Computed values

rhombohedral InAlGaScO6 in R3, no. 146; GW (G₀W₀@PBEsol); calculated smallest direct gap 5.157 eV